Simulation summary

1. hexagonal HoMnO₃ in P6₃cm, no. 185: r2SCAN meta-GGA elastic stiffness coefficient c66 59.7 GPa
2. monoclinic As₂Te₃: r2SCAN meta-GGA elastic stiffness coefficient c66 5.4 GPa
3. Bi2MnTe4 in R-3m: r2SCAN meta-GGA elastic stiffness coefficient c66 21.5 GPa
4. zinc-blende BeTe: r2SCAN meta-GGA elastic stiffness coefficient c66 52.0 GPa
5. B2 YMg in Pm-3m: r2SCAN meta-GGA elastic stiffness coefficient c66 45.5 GPa
6. 3C-SiC: r2SCAN meta-GGA elastic stiffness coefficient c66 263 GPa
7. perovskite NaOsO₃: r2SCAN meta-GGA elastic stiffness coefficient c66 80.1 GPa
8. γ-Ni: r2SCAN meta-GGA elastic stiffness coefficient c66 149 GPa